Relaxed structures from a DFT study of SiH3N(CH3)2 adsorbed on Si-terminated MnP-type RhSi(011) (axes b < a < c) precovered with 7.6 Cl per nm²

They can include metastable forms and reference structures, such as a clean host or a free molecule. Learned potentials proposed many of the starting structures, and made any amorphous part.

A slab (Cl12Rh48Si48), relaxed in rev-vdW-DF2 with the first 48 atoms held:
108
Lattice="13.2151 0 0 -5.5688 11.9845 0 0 0 27.5" pbc="T T F"
Si 12.645 1.027 6
Si 5.431 1.414 6
Si 7.949 4.023 6
Si 0.735 4.41 6
Si 3.253 7.019 6
Si 9.255 7.406 6
Si -1.443 10.016 6
Si 4.559 10.403 6
Rh 10.353 0.718 6.726
Rh 1.421 2.201 6.726
Rh 5.657 3.714 6.726
Rh 9.94 5.197 6.726
Rh 0.961 6.71 6.726
Rh 5.244 8.194 6.726
Rh -3.735 9.707 6.726
Rh 0.548 11.19 6.726
Rh 3.475 0.243 6.992
Rh 7.711 1.756 6.992
Rh -1.221 3.239 6.992
Rh 3.015 4.752 6.992
Rh 7.298 6.235 6.992
Rh -1.681 7.748 6.992
Rh 2.602 9.231 6.992
Rh 6.838 10.744 6.992
Si 3.701 2.543 7.718
Si 9.702 2.93 7.718
Si -0.995 5.539 7.718
Si 5.006 5.926 7.718
Si 7.524 8.535 7.718
Si 0.31 8.922 7.718
Si 2.828 11.531 7.718
Si -4.386 11.918 7.718
Si 0.161 2.173 8.795
Si 6.162 2.559 8.795
Si 8.68 5.169 8.795
Si 1.466 5.556 8.795
Si 3.984 8.165 8.795
Si -3.23 8.552 8.795
Si -0.712 11.161 8.795
Si 5.289 11.548 8.795
Rh 6.848 0.35 9.521
Rh 11.084 1.863 9.521
Rh 2.152 3.346 9.521
Rh 6.388 4.859 9.521
Rh -2.544 6.343 9.521
Rh 1.692 7.856 9.521
Rh 5.975 9.339 9.521
Rh -3.004 10.852 9.521
Rh -0.448 4.414 9.737
Rh 3.356 10.388 9.713
Rh 7.57 11.923 9.718
Rh 4.236 1.407 9.796
Rh 8.446 2.934 9.804
Rh 3.741 5.912 9.758
Rh 8.061 7.393 9.804
Rh -0.946 8.926 9.79
Si 9.112 0.716 10.514
Si 1.946 1.061 10.51
Si 4.412 3.72 10.518
Si 10.481 4.07 10.484
Si -0.276 6.719 10.512
Si 5.767 7.055 10.499
Si 8.246 9.719 10.47
Si 1.079 10.072 10.474
Si 5.671 0.429 11.612
Si 0.929 3.375 11.64
Si 6.96 3.818 11.611
Si 9.505 6.395 11.621
Si 2.273 6.83 11.643
Si -2.439 9.78 11.597
Si 11.658 0.808 11.693
Si 4.722 9.447 11.654
Rh -1.386 3.143 12.183
Rh 2.428 9.149 12.174
Rh 6.818 10.549 12.168
Rh 3.356 0.087 12.312
Rh 2.949 4.59 12.263
Rh -1.728 7.571 12.328
Rh 7.642 1.598 12.356
Rh 7.188 6.105 12.363
Rh 4.117 11.617 12.45
Rh 0.721 1.139 12.459
Rh 5.008 2.635 12.52
Rh 9.236 4.154 12.512
Rh 0.32 5.583 12.457
Rh 4.541 7.144 12.456
Rh 8.852 8.617 12.503
Rh -0.167 10.155 12.491
Si 6.517 8.359 13.057
Si 9.969 1.943 13.294
Si 2.744 2.237 13.338
Si 5.134 4.965 13.317
Si 0.541 7.97 13.304
Si -4.291 10.939 13.308
Si 1.909 11.212 13.322
Si -1.875 5.194 13.36
Cl 6.405 1.969 14.433
Cl 1.697 4.941 14.36
Cl 8.078 5.103 14.43
Cl -2.967 7.978 14.419
Cl -1.363 11.096 14.402
Cl 10.287 1.704 15.324
Cl 2.728 2.13 15.403
Cl -1.792 5.108 15.42
Cl 4.969 5.17 15.373
Cl 0.672 7.935 15.363
Cl -4.575 11.022 15.359
Cl 2.152 11.101 15.372
